When atomic H adsorbed on Al/Co-terminated CoAl(110) precovered with 4.4 AlCl per nm² (0.91 nm² cell) is calculated with rev-vdW-DF2 (remark: this method missed its lab check on clean surfaces), the energy of formation from H2(g) is -0.66 eV and the adsorption energy relative to that on the clean surface (positive = destabilized) is 0.07 eV.
We ran RPBE//rev-vdW-DF2 on CH2OH adsorbed on PF3-precovered Rh(111) with 3.0 PF3 per nm² (surface cell area 1.01 nm²) (remark: the same calculation in rev-vdW-DF2 missed its lab check on clean surfaces) and found that its ΔE_form with CH4, H2O and H2 gases as the energy reference is 1.75 eV and its adsorption energy relative to that on the clean surface (positive = destabilized) is 0.00 eV.
When CH3N(CH)CHCH adsorbed on Co/Si-terminated CoSi2(110) is calculated with rev-vdW-DF2 (remark: this method missed its lab check), the ΔE_form with CH4, NH3 and H2 gases as the energy reference is 3.82 eV.
When CHCHCCCHCHC adsorbed on Ir(100) is calculated with RPBE//rev-vdW-DF2 (remark: the same calculation in rev-vdW-DF2 missed its lab check), the ΔEf [CH4(g)/H2(g) reference] is 8.30 eV.
When interstitial H near the interface of SiO2 on Si0.75Ge0.25(001) strained to Si (5.4 Å into the amorphous SiO2 from interface 1, bonded to 1 O at charge +1, bonded to 1 Si at charge -1, Fermi level at the VBM of Si0.75Ge0.25, against H2 molecules) is calculated with HSE06 (remark: one site in one model; its depth differs with its charge; not checked against measurements), the E_form(q = +1) is 1.46 eV.
When Ni(C2H4)Cl adsorbed on Al-terminated Ni2Al3(10-11) is calculated with optB88-vdW//rev-vdW-DF2 (remark: the same calculation in rev-vdW-DF2 missed its lab check; a bond is so stretched that an adsorbate may be little more than its pieces), the formation energy referenced to solid Ni and gas-phase CH4, HCl and H2 is -1.29 eV.
When interstitial C in the Si4O5N2/Si(001) interface region (0.7 Å into the Si from interface 2, bonded to 1 H + 3 Si at charge +2, bonded to 3 Si at charge -2, Fermi level at the VBM of Si, against graphite) is calculated with r2SCAN (remark: one site in one model; includes a wider rearrangement of the stack; its rebonding leaves an atom further out short of a bond; not checked against measurements), the E_form(q = -1) is 3.01 eV.
We ran HSE06 (relaxed in HSE06) on substitutional F on the O site in amorphous Ga-Zn-O (Ga:Zn = 1:1) (site: O, original coordination: 2 Ga (1.86, 1.87 Å) + 1 Zn (1.93 Å), Fermi level: CBM, reference states: ½F2 and ½O2) (remark: a learned potential made the glass; not checked against measurements; one site in one model; includes a lasting rearrangement of the glass) and found that its E_form, charge state -1 is -0.44 eV.
We ran r2SCAN on an O vacancy near the interface of orthorhombic HfO2(100) on amorphous SiO2 (3.0 Å into the orthorhombic HfO2 from interface 1, at a site bonded to 4 Hf, Fermi level at the VBM of orthorhombic HfO2, against O2 molecules) (remark: one site in one model; not checked against measurements) and found that its E_form(q = +2) is -0.01 eV, its E_form(q = +1) is 3.26 eV, its E_form(q = 0) is 6.67 eV, its E_form(q = -1) is 11.24 eV and its E_form(q = -2) is 15.71 eV.
We ran optB88-vdW//rev-vdW-DF2 on Ru(CO) on the Al-terminated (100) surface of RuAl precovered with 16.7 O/nm² (surface cell area 1.07 nm²) (remark: the same calculation in rev-vdW-DF2 missed its lab check on clean surfaces; the surface itself rearranges; the layer rearranges into a lower form than its reference; the layer has a lower arrangement that the search missed) and found that its formation energy referenced to solid Ru and gas-phase CH4, H2O and H2 is 2.95 eV.
When H adsorbed on the Si-terminated (112) surface of tetragonal WSi2 with 9.6 preadsorbed N atoms per nm² (surface cell area 1.24 nm²) is calculated with optB88-vdW//rev-vdW-DF2 (remark: the same calculation in rev-vdW-DF2 missed its lab check on clean surfaces; the surface itself rearranges; the layer has a lower arrangement that the search missed; may include a further rebuilding of the surface), the energy of formation from H2(g) is -1.55 eV and the adsorption energy relative to that on the clean surface (positive = destabilized) is -0.97 eV.
When interstitial C near the interface of SiO2 on 4H-SiC(1-100) (5.1 Å into the amorphous SiO2 from interface 2, bonded to 1 O + 1 Si at charge +2, bonded to 1 O + 2 Si at charge -2, Fermi level at the VBM of 4H-SiC, against graphite) is calculated with r2SCAN (remark: one site in one model; not checked against measurements), the E_form(q = +1) is 3.24 eV.